First-principles data

Q: What does r2SCAN on r2SCAN+rVV10 geometries give for one N2 molecule in Nb2O5 glass (at one cell's bottleneck, in a ring of 7 Nb and 7 O atoms, centred 1.93 Å from the nearest atom of the undisturbed glass, closest contact N to O 2.31 Å) (remark: not checked against measurements; a learned potential made the glass; bonds of the glass change)?
A: The activation energy for permeation, from the gas phase to the top of the easiest path through the glass is 2.28 eV and the ETS − E_min for diffusion (TS: highest point of the easiest path through the glass, min: lowest-energy site) is 2.23 eV.

Task: estimate the HSE06 result for Si4O5N2/Si(001) interface with a nearby nitrogen vacancy (site in the amorphous Si4O5N2 film, 1.7 Å off interface 1, CN = 3 (Si)) (remark: one site in one model; the carrier is trapped on other atoms nearby; its rebonding leaves an atom further out short of a bond; not converged with the cell's size; this method missed its lab check).
Answer: effective electron correlation energy, U_eff, of the defect in charge state 0 0.15 eV